First-principles data

DFT (r2SCAN) predicts that Zn2Cu3La (space group Cmcm, no. 63) has a colour parameter L* of 82, an a* (CIELAB colour) of -3, a b* coordinate in CIELAB colour space of 6 and a C*ab of 7. DFT (r2SCAN) gives AuIrCa6Sr2 (space group Fm-3m, no. 225) a colour parameter L* of 77, an a* (CIELAB colour) of 5, a b* coordinate in CIELAB colour space of -4 and a C*ab of 7. DFT (r2SCAN) gives InZrHf (space group I4mm, no. 107) a colour parameter L* of 78, an a* (CIELAB colour) of 1, a b* coordinate in CIELAB colour space of -2 and a C*ab of 2. DFT (r2SCAN) gives ScIr2Si2 (space group I4/mmm) a colour parameter L* of 74, an a* (CIELAB colour) of 3, a b* coordinate in CIELAB colour space of 3 and a C*ab of 4. DFT (r2SCAN) gives AlNi5Si (space group P4/mmm, no. 123) a colour parameter L* of 84, an a* (CIELAB colour) of 0.00, a b* coordinate in CIELAB colour space of 7 and a C*ab of 7. DFT (r2SCAN) gives Al8RhCo2 (space group Immm, no. 71) a colour parameter L* of 75, an a* (CIELAB colour) of 0.00, a b* coordinate in CIELAB colour space of -3 and a C*ab of 3. DFT (r2SCAN) gives MnZrSi (space group P-62m, no. 189) a colour parameter L* of 77, an a* (CIELAB colour) of 0.00, a b* coordinate in CIELAB colour space of 9 and a C*ab of 9. DFT (r2SCAN) predicts that Gd2AlGe2 (space group C2/c) has a colour parameter L* of 75, an a* (CIELAB colour) of 0.00, a b* coordinate in CIELAB colour space of -2 and a C*ab of 2. DFT (r2SCAN) predicts that ZnFe2 (space group P-3m1, no. 164) has a colour parameter L* of 77, an a* (CIELAB colour) of 1, a b* coordinate in CIELAB colour space of -2 and a C*ab of 2. DFT (r2SCAN) predicts that In8Hg (space group I4/mmm, no. 139) has a colour parameter L* of 95, an a* (CIELAB colour) of 1, a b* coordinate in CIELAB colour space of 0.00 and a C*ab of 1. DFT (r2SCAN) gives Zr5S2 (space group C2/c) a colour parameter L* of 80, an a* (CIELAB colour) of 0.00, a b* coordinate in CIELAB colour space of 2 and a C*ab of 2. DFT (r2SCAN) gives PtSr (space group Pnma, no. 62) a colour parameter L* of 71, an a* (CIELAB colour) of 4, a b* coordinate in CIELAB colour space of -1 and a C*ab of 4. DFT (r2SCAN) gives In2Rh6C (space group Fm-3m, no. 225) a colour parameter L* of 84, an a* (CIELAB colour) of -2, a b* coordinate in CIELAB colour space of 7 and a C*ab of 8. DFT (r2SCAN) predicts that Al3CoHf2 (space group P63/mmc, no. 194) has a colour parameter L* of 78, an a* (CIELAB colour) of -1, a b* coordinate in CIELAB colour space of 3 and a C*ab of 3. DFT (r2SCAN) gives Co2La3Si2N3 (space group I4/mmm, no. 139) a colour parameter L* of 65, an a* (CIELAB colour) of 1, a b* coordinate in CIELAB colour space of 4 and a C*ab of 4. DFT (r2SCAN) gives ReCeB4 (space group Pbam, no. 55) a colour parameter L* of 74, an a* (CIELAB colour) of -2, a b* coordinate in CIELAB colour space of 1 and a C*ab of 2.